* BaGaSbF in P4/nmm: rev-vdW-DF2 density of states within about 0.4 eV of the Fermi energy 0.180 states/eV per atom